| Crystal | Space group | Case | Method | Remark | Result |
|---|---|---|---|---|---|
| [Sb(H2PO4)(OH)2(H2O)2](aq) | - | roughly square pyramidal, singlet, ligand bound by 1 phosphoryl O, protonated at phosphoryl O ×2; ligand, in any protonation state: phosphate | B3LYP-D4/C-PCM with no outer waters | - | r(O–H) for the most positive H 0.972 Å; zero-point energy correction 294.6 kJ mol⁻¹; number of atoms coordinated to Sb 5 |
| amorphous In-Ga-Zn oxide (In:Ga:Zn = 1:3:2) | - | In atom (neighbours O at 2.04, 2.07, 2.11, 2.15 and 2.34 Å; nearest metal Ga at 3.25 Å; 5.06 Å from the defect) at an O vacancy (charge +1; the missing O was bonded to 1 In and 2 Zn; nearest metals In at 2.0 Å, Zn at 2.0 Å, Zn at 2.5 Å, In at 3.4 Å and In at 3.4 Å) | LAK on r²SCAN geometries | not checked against measurements; a learned potential made the glass; the isotropic part lacks core polarization; this form is never the stable one in HSE06 | isotropic hyperfine parameter a for In-115 38.1 MHz; principal ¹¹⁵In hyperfine coupling constant of least magnitude 37.5 MHz; middle eigenvalue of the In-115 hyperfine matrix (ordered by magnitude) 37.9 MHz; largest-magnitude principal value of the ¹¹⁵In hyperfine tensor 38.9 MHz |
| bare Ru(0001) versus methylated amorphous SiO2 (a model of SiOCH), with 2.8 Si-CH3 and 1.4 OH per nm² | - | initial uptake of tricarbonyl(trimethylenemethane)ruthenium after the inhibitor acetylacetone (enol) (100 Pa; a full layer wherever it stays), precursor supplied at 10 Pa | transition-state theory on optB88-vdW//r²SCAN+rVV10 (no better than guessing on published processes) | r2SCAN+rVV10 missed its lab check on sticking probabilities; first steps on ideal surfaces, not a film's selectivity; one patch of a glass that a learned potential made; the limits are for a further step that takes 1 s or no time; the slab may have a lower form; this approach missed its lab check on selectivity; uptake on Ru(0001) is rough; uptake on SiOCH may be too low | lower bound on log10(r_uptake on Ru(0001) / r_uptake on SiOCH) at 250 °C -0.9; lower bound on log10(r_uptake on Ru(0001) / r_uptake on SiOCH) at 350 °C -0.8; upper limit of log10 of the uptake rate on Ru(0001) over that on SiOCH at 250 °C 0.7; upper limit of log10 of the uptake rate on Ru(0001) over that on SiOCH at 350 °C 2.7 |
| B-doped Si (Fd-3m, 9.2×10²⁰ cm⁻³, 1.85 at.% substitutional B) | - | neutral dopants arranged periodically, fixed undoped r2SCAN cell, without spin-orbit interaction | LAK on r²SCAN geometries | not checked against measurements | impurity scattering potential for holes (rms matrix element times cell volume) at q = 0.67 Å⁻¹ and 0.38 eV from the valence band edge 12 eV Å³ |
| amorphous In-Ga-Zn oxide (In:Ga:Zn = 2:3:1) | - | O atom (bonded to 1 In, 1 Ga and 1 Zn; 2.84 Å from the defect) at an O vacancy holding one H (charge -1; as H on metal; the missing O was bonded to 2 In, 1 Ga and 1 Zn; nearest metals In at 1.5 Å, In at 1.8 Å, In at 2.6 Å, In at 2.8 Å and Ga at 3.4 Å) | r2SCAN | such values missed their lab check; a learned potential made the glass; metals trap two of the electrons, and in HSE06 such forms are almost never as stable as charge +1 | ¹⁷O NMR quadrupolar coupling parameter C_Q 5.18 MHz; EFG asymmetry parameter η 0.47 |
| gaseous Ni(CO)2(CNMe) | - | name: dicarbonyl(methyl isocyanide)nickel | B2GP-PLYP-D3(BJ)//ωB97X-D3(BJ) | not checked against measurements; the double hybrid and the other functionals disagree | adiabatic ionization energy 8.51 eV |
| bare Mo(110) slab | - | C atom (in C6H13S; bonded to 3 H and C) of reacted HexSH (split into C6H13S (on Mo) and H (on Mo)), 0.89 nm⁻² coverage | r²SCAN on r²SCAN+rVV10 geometries | other products may be lower | Bader charge on C in the ground state -0.01 e; net Bader charge of the core-ionized carbon atom, core-hole charge included -1.11 e; screening electrons gained by the adsorbate with the core hole (Bader count, which overstates charge transfer) 0.37 |
| cubic Y2O3 | Ia-3 | Ga migration by the interstitial mechanism, path: the lowest for long-range travel, charge +1 | PBEsol | a rival form or path lies close; not checked against measurements | migration volume ΔV_m = ∂E_m/∂P 5.2 Å^3; strain derivative of the migration barrier for biaxial strain in the (001) plane (tensile positive), minimum over orientations -92 meV/%; rate of change of the diffusion barrier with equibiaxial tensile strain in the (001) plane, highest value over orientations 14 meV/%; smallest signed change in migration barrier per unit tensile strain over all orientations, uniaxial stress along [110] -37 meV/%; (∂E_m/∂ε)_max over orientations, uniaxial stress along [110], tension positive 9 meV/% |
| gas-phase reaction TiH → Ti + H | - | - | ωB97M(2)//PBE0-D3(BJ) | not checked against measurements; a ground state's spin is unsure | bond dissociation enthalpy at 298 K 214.8 kJ mol⁻¹ |
| amorphous SiO2 with 4.1 OH/nm² | - | reaction O-[C5H15N2Si]* + HfCl4 → O-HfCl3* + [C5H15N2Si]Cl at a full inhibitor layer of tris(dimethylamino)(methyl)silane (bound by SiMe(NMe2)3 + H* → SiC5H15N2* + C2H7N; 1.4 per nm²), in-plane cell area 1.45 nm² | optB88-vdW//r²SCAN+rVV10 | not checked against measurements; one patch of a glass that a learned potential made; other bonds change too; the slab has a lower form | reaction energy with the products still adsorbed, referenced to the separated reactants -0.99 eV; E(separated products) − E(separated reactants) 0.00 eV |
| β-phase Si3N4(0001) covered by 6.0 OH and 6.0 NH per nm² | - | inhibitor layer of bis(dimethylamino)dimethylsilane (bound by SiMe2(NMe2)2 + H* → SiC4H12N* + C2H7N), 1.50 nm² supercell, coverage of 0.7 molecules/nm² | r²SCAN+rVV10 | the slab has a lower form | mean surface-adsorbate Si-O bond length 1.66 Å; average Bader charge on each molecule's largest adsorbed fragment 0.90 e; change in the cell's dipole moment from the uninhibited surface (positive if its positive end points outward) 0.62 e Å |
| amorphous HfO2 bearing 6.7 fluorine atoms per square nanometer | - | surface Hf atom (bonded to 5 F and O; 1.8 Å below the surface's top heavy atom) | r²SCAN ΔSCF on r²SCAN+rVV10 geometries | its lab check passed, but had no case like this; one small patch, and a learned potential made the glass; the surface is metastable, as it has a lower form; its calibration, in a metal, may not carry over; less sure for a transition metal in a compound | Hf 4f7/2 core ionization energy (vacuum-level reference, calibrated using one measured peak) 23.44 eV |
| Si-terminated Mo5Si3(110) with an adlayer of PF3 | - | slab cell with a surface area of 1.01 nm² | harmonic free energies on rev-vdW-DF2 | not checked against measurements; rough, and ignores reactions | θ_eq(200 °C, 10 Pa PF3) 0.0 per nm²; θ_eq(300 °C, 10 Pa PF3) 0.0 per nm²; θ_eq(400 °C, 10 Pa PF3) 0.0 per nm² |
| clean TiN(100) surface | - | reaction Mo(cht)(CO)3 → Mo(cht)(CO)2* + CO* (Mo(cht)(CO)3 = tricarbonyl(cycloheptatriene)molybdenum) at a full inhibitor layer of acetic acid (bound by AcOH → C2H3O2* + ½ H2; 5.6 per nm²), less one molecule per cell,, supercell area 1.78 nm², p_gas = 10 Pa | transition-state theory on rev-vdW-DF2//r²SCAN+rVV10 | not checked against measurements; a higher saddle may lie on the way; from a constrained structure, not a true saddle; its electronic state is in doubt; the product can fall back, so it assumes a further step that takes 1 s; with estimated vibrations | log10 of the net turnover frequency in s⁻¹ at 150 °C, neglecting competing reactions -16.6; log10 of the net turnover frequency in s⁻¹ at 250 °C, neglecting competing reactions -16.4; log10 of the net turnover frequency in s⁻¹ at 350 °C, neglecting competing reactions -16.2 |
| atomic Al adsorbed on Al/Sc-terminated Al3Sc(111) | - | slab cell with a surface area of 1.16 nm² | rev-vdW-DF2 | not checked against measurements | adsorbate formation energy averaged over the layer, 0.9 nm⁻², taking Al(s) as the zero of energy for Al 0.05 eV; adsorbate formation energy averaged over the layer, 13.8 nm⁻², taking Al(s) as the zero of energy for Al -0.08 eV; adsorbate formation energy averaged over the layer, 16.4 nm⁻², taking Al(s) as the zero of energy for Al -0.02 eV |
| decomposition of surface-bound CH3C(CH3)NH to surface-bound CH3C(CH3)N and hydrogen adatom on W(110) | - | - | harmonic transition-state theory on RPBE//rev-vdW-DF2 | - | log10(k_f/s⁻¹) at 200 °C 8.1; log10(k_f/s⁻¹) at 300 °C 9.0; log10(k_f/s⁻¹) at 400 °C 9.7; log10(k_rev/s⁻¹) at 300 °C, per site at unit coverages -1.7; log10 of the fraction of gas-phase collisions with the surface that lead to reaction at 300 °C -0.9 |
| Re | P63/mmc | I2 stacking fault on (0001) | r2SCAN | rough | dilatation normal to the fault plane 0.01 Å |
| gas-phase reaction [BMe2(vinyl)]2 → 2 BMe2(vinyl) | - | - | ωB97M(2)//PBE0-D3(BJ) | not checked against measurements; the dimer is a loose pair | dissociation enthalpy ΔH at 298 K 12.4 kJ mol⁻¹ |
| 1,5-cyclooctadiene adsorbed as an adlayer on Rh(211) | - | 1.78 nm² cell, cod: 1,5-cyclooctadiene | r²SCAN+rVV10//rev-vdW-DF2 | not checked against measurements; the slab's lower magnetic state isn't used | E_ads per adsorbate at 0.6 nm⁻² (average, negative = bound) -3.14 eV; E_ads per adsorbate at 1.1 nm⁻² (average, negative = bound) -3.12 eV; E_ads per adsorbate at 1.7 nm⁻² (average, negative = bound) -2.95 eV; E_ads per adsorbate at 2.2 nm⁻² (average, negative = bound) -2.83 eV; E_ads per adsorbate at 2.8 nm⁻² (average, negative = bound) -2.37 eV |
| the aqueous cleavage of the Si-Si bond of Si(SiH3)2(OH)-SiH3 (a cluster model of silicon) by HF2⁻ with NH4⁺ | - | 3 further explicit waters, etchant at 1 mol/L, its parts already together, an alternative to the lowest path found, associative path | PBE0-D3(BJ)/SMD//B3LYP-D4 | this method missed its lab check; rough, as a constrained structure stands in for a saddle | Gibbs energy of activation at 25 °C taken as the largest increase from the reactants or any preceding minimum 85.3 kJ mol⁻¹ |
| aqueous cleavage of the Si-Si bond of SiH(OSiH3)2-SiH3 (a cluster model of silicon's native oxide) by water | - | 3 additional explicit water molecules, pure water, associative mechanism | PBE0-D3(BJ)/SMD//B3LYP-D4 | this method missed its lab check | Gibbs energy of activation at 25 °C taken as the largest increase from the reactants or any preceding minimum 98.1 kJ mol⁻¹; base-10 logarithm of the per-bond Eyring rate (s⁻¹) in neat water at 25 °C -4.4 |
| free pair of neutral magnesium and ruthenium atoms | - | lowest-energy electronic solution found, vs. two non-interacting atoms | scalar-relativistic ωB97M-V | not checked against measurements | interaction energy at a separation of 0.5 Å 1026.9 eV; interaction energy at a separation of 0.6 Å 574.8 eV; interaction energy at a separation of 0.7 Å 347.3 eV; interaction energy at a separation of 0.8 Å 220.7 eV; interaction energy at a separation of 0.9 Å 141.9 eV; interaction energy at a separation of 1 Å 90.95 eV |
| amorphous In-Ga oxide (In:Ga = 1:2) | - | In atom (with a share of the trapped electrons; neighbours O at 2.10, 2.14, 2.39 and 2.49 Å; nearest metal Ga at 2.75 Å; 1.9 Å from the defect) at an O vacancy (charge 0; the missing O was bonded to 2 In and 1 Ga; nearest metals Ga at 1.6 Å, In at 1.9 Å, In at 2.4 Å, Ga at 3.0 Å and Ga at 3.4 Å) | HSE06 on r²SCAN geometries | such values missed their lab check, which had only other elements; a learned potential made the glass | ¹¹⁵In quadrupolar coupling constant C_Q -387 MHz; EFG asymmetry parameter η 0.71 |
| gas-phase dissociative electron attachment e⁻ + WCp2H2 → WCpH2⁻ + Cp | - | - | B2GP-PLYP-D3(BJ)//ωB97X-D3(BJ) | not checked against measurements | 0 K thermochemical threshold energy 4.99 eV |
| interstitial H near the interface of amorphous Al2O3 on amorphous InGa3Zn2O8 | - | 0.6 Å into the amorphous InGa3Zn2O8 from interface 1, bonded to 1 O at charge +1, bonded to 1 Ga + 1 Zn at charge -1 | HSE06 | one site in one model; shallow levels aren't counted | Fermi-level-independent charge state in the band gap of amorphous InGa3Zn2O8 1 e |
| gaseous Rh(hfac)(CO)2⁺ | - | cation of: dicarbonyl(hexafluoroacetylacetonato)rhodium | ωB97M-V//ωB97X-D3(BJ) | - | spin multiplicity of the ground state 2 |
| the gas-phase reaction Mg(acac)2(OMe2) → Mg(acac)2 + Me2O | - | acac: acetylacetonato | ωB97M(2)//PBE0-D3(BJ) | not checked against measurements | bond dissociation enthalpy at 298 K 46.1 kJ mol⁻¹ |
| pristine amorphous Al2O3 | - | reaction MoOCl4 → MoOCl3* + Cl*, in-plane cell area 1.11 nm² | r²SCAN+rVV10 | one patch of a glass that a learned potential made | Mo–Cl separation at the saddle point for the bond that breaks 2.52 Å; lower limit on the imaginary-mode wavenumber at the TS 185 1/cm; zero-point energy of the transition state less that of the separated reactants 0.00 eV |
| C | Fd-3m | Au(C) center, energetically preferred configuration in each charge state | HSE06 | the spin is unsure; it may have changed its form | ε(0/-1) − E_VBM for the lowest-energy orientation under [110] uniaxial stress at +1% strain 3.277 eV |
| clean Si(001)-2×1, with one As atom in the nearest like top site that isn't bonded to the site | - | reaction Si2H6(g) → Si2H5* + H* (dissociative adsorption) at the two atoms of one dimer (bare Si and bare Si), 2.36 nm² cell | transition-state theory on RPBE//r²SCAN+rVV10 | r2SCAN+rVV10 missed its lab check on barriers | log rate (base 10, s⁻¹ per free site) with the gas at 1 Torr as the initial state, at 400 °C -1.7; log rate (base 10, s⁻¹ per free site) with the gas at 1 Torr as the initial state, at 600 °C -1.0; log rate (base 10, s⁻¹ per free site) with the gas at 1 Torr as the initial state, at 800 °C -0.5; log rate (base 10, s⁻¹ per free site) with the gas at 1 Torr as the initial state, at 1000 °C -0.2 |
| reaction Al(N(CH3)3)* → Al* + N(CH3)3* on Al-terminated γ-TiAl(110) | - | - | harmonic transition-state theory on optB88-vdW//rev-vdW-DF2 | the same calculation in rev-vdW-DF2 missed its lab check on barriers | log10(k_f/s⁻¹) at 200 °C 4.9; log10(k_f/s⁻¹) at 300 °C 6.4; log10(k_f/s⁻¹) at 400 °C 7.5; log10(k_rev/s⁻¹) at 300 °C, per site at unit coverages 8.2 |
| amorphous InGaZnO4 generated with a cooling rate of 270 K/ps | - | O atom (bonded to 1 In and 2 Ga at 1.82 to 2.17 Å), pristine, quenched model 6 | r2SCAN | such values missed their lab check; a learned potential made the glass | ¹⁷O NMR quadrupolar coupling parameter C_Q 4.79 MHz; EFG asymmetry parameter η 0.72 |